DFT results

[r²SCAN + SOC] orthorhombic intermetallic Co₅Ni₃ [No. 65]: magnetocrystalline anisotropy energy per unit volume = 0.32 MJ/m³, anisotropy energy E_ani = 0.021 meV per magnetic atom, μ₀H_K = 0.52 T, hardness parameter κ = 0.41, theoretical limit of the magnetic energy product (BH)_max = 429 kJ/m³
[r²SCAN + SOC] Ni2CoSb [P4/mmm]: magnetocrystalline anisotropy energy per unit volume = 0.53 MJ/m³, anisotropy energy E_ani = 0.17 meV per magnetic atom, μ₀H_K = 2.9 T, hardness parameter κ = 1.81, theoretical limit of the magnetic energy product (BH)_max = 40 kJ/m³